ZrNCl, sheet, -1.5% uniaxial strain in its plane, at right angles to a shortest lattice vector by SevenNet-0 (machine-learned potential) => energy relative to the unstrained cell 1.286 meV/atom, uniaxial stress, positive in tension -1.414 N/m
Sr3AsSb [Pm-3m] by HSE06 => computed smallest direct gap 0.786 eV
Nb1 Pt2 Y1 [Amm2, No. 38] by SevenNet-0 (machine-learned potential) (remark: without LO-TO splitting) => top optical phonon 161 cm-1
O6 Pb1 Sr1 Ti2 [P4/mmm, No. 123], at 6 gigapascals by r²SCAN => volume 11.7 Å³/atom
MnP-type nickel monosilicide by PBE+rVV10L => density of states within about 0.2 eV of the Fermi level 0.257 states/eV per atom
bismuth(III) arsenate [Cmmm, No. 65] by PBEsol (remark: without LO-TO splitting) => top optical phonon 684 cm-1
Al1 Bi1 O3 [P63/mmc, No. 194], constrained to the InAlO3 lattice by HSE06@PBE => computed band gap 2.33 eV
MnZnS2 [P-3m1], on the lattice of MnZnSe2 by PBE => largest spin moment on one atom 4.371 μB
ZnSnS2 [P4/nmm], at 2 GPa by rVV10 => density of states within about 0.2 eV of the Fermi level 0.254 states/eV per atom
Li2 S4 Sn1 Zn1 [I-4, No. 82] by PBEsol => hole mass (harmonic mean over directions) 0.537 m_e
Ge4 Ni2 Pd1 Pt1 [Pm, No. 6] by rSCAN => computed band gap 0.00 eV
Si3 Sn1 [P-4m2, No. 115] by WC => volume 23.6 Å³/atom